Q: What does GGA-PBEsol give for AgFeRh4Al2 in P4/mmm?
A: The lowest optical phonon frequency at Γ (imaginary shown as negative) is 99.91 1/cm.

Task: estimate the GGA-PBEsol result for intermetallic LuAu₂ in P6/mmm, hexagonal (uniaxially strained by +2.4% along [0001]).
Answer: lowest optical phonon frequency at Γ (imaginary shown as negative) 46.09 1/cm

Q: What does PET-OMAD-S (machine-learned potential) give for AlLiSiS₄ in I4̄, tetragonal?
A: The lowest optical phonon frequency at Γ (imaginary shown as negative) is 101.9 1/cm.

Q: What does r2SCAN+D3(BJ) give for C6Al2Cl10N2S4 in P-1 (at 1.5 GPa)?
A: The lowest optical phonon frequency at Γ (imaginary shown as negative) is 36.45 1/cm.

Q: What does MACE-MPA-0 (machine-learned potential) give for intermetallic Ti₂VW₃ in P4/mmm, tetragonal?
A: The lowest optical phonon frequency at Γ (imaginary shown as negative) is 62.57 1/cm.

Q: What does PET-MAD-S 1.6 (machine-learned potential) give for SnPb₂SSe₂ in P3̄m1, trigonal?
A: The lowest optical phonon frequency at Γ (imaginary shown as negative) is 39.42 1/cm.

Q: What does MACE-MPA-0 (machine-learned potential) give for intermetallic Y₂Au₆Al in C2/m, monoclinic?
A: The lowest optical phonon frequency at Γ (imaginary shown as negative) is 29.33 1/cm.

Q: What does DFT-LDA give for SrKSiO₃F in P6̄m2, hexagonal?
A: The lowest optical phonon frequency at Γ (imaginary shown as negative) is -89.33 1/cm.